InSe monolayer on a HfTe2 electrode by r2SCAN+rVV10 with HSE06 band edges (remark: this method failed a lab check: a barrier's change between two contacts, against spectra) -> E_c − E_F at the interface 0.817 eV, E_F − E_v at the interface 1.595 eV
Pd2Si(0001) on a WS2(0001) substrate by r2SCAN+rVV10 with HSE06 band edges (remark: this method failed a lab check: a barrier's change between two metals on one substrate) -> E_c − E_F at the interface 0.53 eV, E_F − E_v at the interface 0.97 eV
Au(111) on a SrCaSn(001) substrate by r2SCAN+rVV10 with HSE06 band edges (remark: this method failed a lab check: a barrier's change between two metals on one substrate) -> E_c − E_F at the interface 0.61 eV, E_F − E_v at the interface 0.01 eV
Al(001) coating on fluorite-type BaF2(111) by r2SCAN+rVV10 with HSE06 band edges -> E_c − E_F at the interface 2.52 eV